Computed values

According to PBEsol, the (10-10) surface of 2H-SiC in P63mc (10.7 Å film, hydrogen-capped) has an ionization potential of 4.95 eV.
At the PBE0@PBE level, a sheet of CdCl2 in R-3m (2 layers) shows an ionization potential of 9.34 eV.
According to HSE06@PBE, an anatase-type ZrO2(100) slab (slab thickness = 6.0 Å) has an ionization potential of 7.74 eV.
At the revPBE+D3 level, an isolated sheet of BiSbSeTe2 in R3m (1 ML) (remark: doubtful) shows an ionization potential of 5.25 eV.
At the PBE+D3(BJ) level, an isolated sheet of tetragonal SnO (1 ML) shows an ionization potential of 5.40 eV. As measured, SnO (P4/nmm) has an ionisation energy of 4.65 eV (film, p-type, measured in air, photoelectron spectroscopy in air).
At the LAK level, the (010) surface of GeSiO4 in Cmmm (12.3 Å film) shows an ionization potential of 8.16 eV.
At the HSE06@PBE level, an isolated sheet of ordered AlSe0.5S0.5 in R3m (1 ML) (remark: doubtful) shows an ionization potential of 6.52 eV.
At the r²SCAN level, a ScAl5N6(010) slab in C2/m (slab thickness = 13.2 Å) shows an ionization potential of 4.85 eV.
According to PBEsol, a Si3GeSn2(100) slab in I-4m2 (d_slab = 8.3 Å, hydrogen termination) has an ionization potential of 4.47 eV.
According to rev-vdW-DF2, an isolated sheet of alpha-PtO2 in P-3m1 (N = 4 layers) has an ionization potential of 7.19 eV.
According to PBEsol, an YNbO4(001) slab in P2/c (slab thickness = 7.9 Å) has an ionization potential of 7.21 eV.
According to PBEsol, a germanium-on-boron substitution (GeB) in a sheet of BN (1/16 substitution) (remark: doubtful) has an ionization potential of 5.12 eV.
According to PBEsol+D3, an ordered Mg0.75Zn0.25S(11-20) slab in R-3m (slab thickness = 7.3 Å) has an ionization potential of 5.10 eV.
At the PBE level, an isolated sheet of SrCdBr4 shows an ionization potential of 7.35 eV.
At the PBE level, a LaAlO3(100) slab in I4/mcm (slab thickness = 8.1 Å) shows an ionization potential of 6.07 eV.
At the WC level, a β-Si3N4(0001) slab (slab thickness = 4.4 Å) shows an ionization potential of 5.83 eV.
At the r2SCAN+D4 level, a sheet of Bi2BrI5 in Cm (1 layer) (remark: doubtful) shows an ionization potential of 6.84 eV.
According to HSE06@PBE, a ZnSiN2(11-20) slab in P3m1 (slab thickness = 6.2 Å) has an ionization potential of 6.40 eV.
According to PBE, a ScAlO3(100) slab in C2/m (slab thickness = 12.5 Å) has an ionization potential of 6.44 eV.
At the PBE level, the (010) surface of Ga4PAs2Sb in Cm (4.1 Å film) shows an ionization potential of 5.17 eV.
According to r²SCAN, a CuPt-ordered InAs0.5Sb0.5(11-20) slab (slab thickness = 4.5 Å) has an ionization potential of 5.14 eV.
According to LDA, an isolated sheet of PbCdBr4 in P2/m (N = 2 layers) has an ionization potential of 6.99 eV.
According to PBE+D3, a chalcopyrite CuAlS2(110) slab (slab thickness = 5.7 Å) has an ionization potential of 5.69 eV.
At the HSE06 level, a hexagonal-diamond Ge(11-20) slab (d_slab = 10.0 Å, hydrogen termination) shows an ionization potential of 4.86 eV.
At the LDA level, a film with its surfaces parallel to the (100) planes of ordered GaAs0.4Sb0.6 (~8 Å thick ({110} of the parent cubic lattice), outermost As replaced by P) shows an ionization potential of 4.97 eV.
At the PBE+D3(BJ) level, the (0001) surface of corundum-type In2O3 in R-3c (7.3 Å film) shows an ionization potential of 6.43 eV. Measurements on In2O3 (Ia-3) find an ionisation energy of 8.15 eV.
At the PBEsol level, a SnGeSi4(100) slab in Imm2 (d_slab = 4.0 Å, hydrogen termination) shows an ionization potential of 4.76 eV.
At the revPBE+D3(BJ) level, an In4GaAs2Sb3(11-20) slab in R3m (slab thickness = 4.5 Å) shows an ionization potential of 4.94 eV.
At the HSE06@PBE level, a NaSbO2(001) slab in C2/c (slab thickness = 8.7 Å) shows an ionization potential of 5.33 eV.
According to PBEsol, a Ta2O5(010) slab in Cmmm (slab thickness = 19.7 Å) has an ionization potential of 5.66 eV.
According to PBE+D3(BJ), a sheet of ScSbTe3 in P2/m (3 layers) has an ionization potential of 5.14 eV.
According to HSE06@PBE, a CdHgZnTe3(010) slab in Imm2 (slab thickness = 6.9 Å) has an ionization potential of 5.54 eV.